DFT results

- Heusler AlCo2Ti (Fm-3m), Nb-on-Al substitution (Nb(Al)), dopant: Nb, 25%: r2SCAN+rVV10 density of states within about 0.4 eV of the Fermi level 0.396 states/eV per atom, spin polarisation near the Fermi level 87.39 %, net spin moment of the cell 5.979 μB, largest spin moment on one atom 1.107 μB